DFT results

The (100) surface of La2CuAuAl6 (P4mm) (ending in LaAuAl3 over LaCuAl3) was studied in r2SCAN, where its E_vac − E_F equals 4.01 eV.
a (110)-oriented CuRhSnS4 surface (#74) (a half layer of Cu termination above S, from the bulk band edges) was studied in r2SCAN, where its ionization energy equals 5.51 eV.
TiP-type hafnium phosphide was studied in r2SCAN, where its theoretical band gap equals 0.00 eV.
A mercury vacancy in CuHg2GaS4 (#82) (crystallographic site 2c, frac. coords. [0, 0.5, 0.25]) was studied in r2SCAN with HSE06 band edges, where its (0/−) defect level above the top of the valence band equals 0.13 eV, its (0/−) defect level below the bottom of the conduction band equals 0.85 eV, its (−/2−) defect level above the top of the valence band equals 0.19 eV and its (−/2−) defect level below the bottom of the conduction band equals 0.79 eV.